Q: What does r2SCAN on r2SCAN+rVV10 geometries give for a surface Hf atom (bonded to 6 O; 0.9 Å below the adsorbate-free surface's top heavy atom) beside intact adsorbed hexafluorobutadiene on bare m-HfO₂(001) surface (adsorbate coverage of 0.95 per nm²) (remark: the surface is metastable, as it has a lower form; at best metastable, as a reacted form is lower; a bond of the surface opens)?
A: The ground-state Bader charge of Hf is 2.64 e and the Bader charge of Hf with the core hole (hole charge included) is 2.78 e.